{"formula": "ordered GaP₀.₇₅Sb₀.₂₅", "sg": "R3m, No. 160", "case": "neutral P vacancy (site 2 of 3), 32-atom host supercell", "xc": "MS0", "remark": "doubtful", "net spin moment of the cell [μB]": 0.333, "largest spin moment on one atom [μB]": 0.032}
{"formula": "Zn₃SSe₂", "sg": "P31m, No. 157", "case": "Fe on the Zn site (next to 4 Se), 1 of 18 replaced", "xc": "LDA", "net spin moment of the cell [μB]": 4.002, "largest spin moment on one atom [μB]": 3.080}
{"formula": "V₂SnO₆", "sg": "P3̄1m, No. 162", "case": "neutral vanadium vacancy, 27-atom host supercell", "xc": "HSE06", "net spin moment of the cell [μB]": 1, "largest spin moment on one atom [μB]": 0.547}
{"formula": "Sn3PtS6Se2", "sg": "P3m1", "case": "P substituting for Se (next to 3 Pt), 1 in 6", "xc": "r²SCAN+D3(BJ)", "net spin moment of the cell [μB]": 1, "largest spin moment on one atom [μB]": 0.267}
{"formula": "hexagonal perovskite Ba₅Nb₄O₁₅", "case": "Ni on the Nb site (3-fold site), 1 of 4 replaced", "xc": "LDA+U", "net spin moment of the cell [μB]": 1, "largest spin moment on one atom [μB]": 0.332}
{"formula": "Ba₇F₁₂Cl₂", "sg": "P6̄, No. 174", "case": "neutral F vacancy (next to 4 Ba and 5 F), 42-atom host supercell", "xc": "r2SCAN", "net spin moment of the cell [μB]": 1, "largest spin moment on one atom [μB]": 0.045}
{"formula": "VNbO₄", "sg": "C2/c, No. 15", "case": "neutral vanadium vacancy, 24-atom host supercell", "xc": "TASK", "net spin moment of the cell [μB]": 3, "largest spin moment on one atom [μB]": 1.087}
{"formula": "BaV₂O₆", "sg": "C222, No. 21", "case": "Ti on the vanadium site (site 1 of 2), 1 of 6 replaced", "xc": "LDA+U", "net spin moment of the cell [μB]": 1, "largest spin moment on one atom [μB]": 0.471}
{"formula": "ordered InSe₀.₇₅S₀.₂₅", "case": "neutral In vacancy (site 8 of 8) in a sheet, 32-atom host supercell", "xc": "PBEsol", "remark": "doubtful: the cells may differ in a second way, such as a distortion that only some of them made, so their differences needn't come from the stated change", "net spin moment of the cell [μB]": 1, "largest spin moment on one atom [μB]": 0.196}
{"formula": "Zn₂SiO₄", "sg": "P3̄m1, No. 164", "case": "N on the O site (4-fold site), dopant: N, 12.5%", "xc": "PBEsol", "net spin moment of the cell [μB]": 1, "largest spin moment on one atom [μB]": 0.359}
{"formula": "Ba₅Bi₂O₂", "sg": "C2/m, No. 12", "case": "Sn on the Bi site, 1 of 8 replaced", "xc": "PBEsol", "net spin moment of the cell [μB]": 1, "largest spin moment on one atom [μB]": 0.239}
{"formula": "ordered Ga₀.₈₇₅Al₀.₁₂₅P₀.₅As₀.₅", "sg": "R3m, No. 160", "case": "neutral Ga antisite on the P site (site 4 of 4), 48-atom host supercell", "xc": "r2SCAN", "remark": "doubtful: the moment doesn't fit the electron count, so bands are partly filled on this k-mesh", "net spin moment of the cell [μB]": 1, "largest spin moment on one atom [μB]": 0.134}